DFT results

Compound; Symmetry; Case; Method; Remark; Phonon frequency at 50% cumulative lattice thermal conductivity [THz]; Λph at 50% cumulative κph [nm]
3C-silicon carbide; F-43m, No. 216; hafnium substituting for carbon, RTA at 300 K, 1×10²⁰ cm⁻³ defects in the +2 charge state, Hf displaced on relaxation into an interstitial–vacancy-like pair, without phonon–carrier scattering; r²SCAN + T-matrix and Boltzmann transport; "this method missed its lab check on dopants that give free carriers; the defect's scattering is probably a little low; may not be converged in the phonon mesh"; 1.7; 2100